Calculated properties

crystal	symmetry	case	functional	result
HfVN$_2$	P$\bar{6}$m2	-	r²SCAN	D(E) averaged from about 0.2 eV below to about 0.2 eV above E$_F$ 0.623 states/eV per atom; avg. Fermi velocity v$_F$ 3.814 10⁵ m/s
NiSi$_2$	I4/mcm	(100) slab, film thickness 8.2 Å	PBEsol	D(E) averaged from about 0.2 eV below to about 0.2 eV above E$_F$ 0.407 states/eV per atom
PtPdSi$_2$	Pmn2$_1$	(100) slab, film thickness 5.3 Å	PBE	D(E) averaged from about 0.2 eV below to about 0.2 eV above E$_F$ 0.422 states/eV per atom
W$_3$GeSi$_5$	Imm2	(010) slab, film thickness 14.6 Å	PBE	D(E) averaged from about 0.2 eV below to about 0.2 eV above E$_F$ 0.453 states/eV per atom
Cu$_2$AlN$_2$I	I$\bar{4}$m2	(100) slab, film thickness 5.7 Å	PBE	D(E) averaged from about 0.2 eV below to about 0.2 eV above E$_F$ 0.493 states/eV per atom
AuCu$_2$	P$\bar{3}$m1	-	PBE+D3(BJ)	D(E) averaged from about 0.2 eV below to about 0.2 eV above E$_F$ 0.288 states/eV per atom; avg. Fermi velocity v$_F$ 10.68 10⁵ m/s
FeB-type HfSi	-	-	LDA	D(E) averaged from about 0.2 eV below to about 0.2 eV above E$_F$ 0.217 states/eV per atom
fluorite-type PtSn$_2$	-	(111) slab, film thickness 3.7 Å	PBE	D(E) averaged from about 0.2 eV below to about 0.2 eV above E$_F$ 0.717 states/eV per atom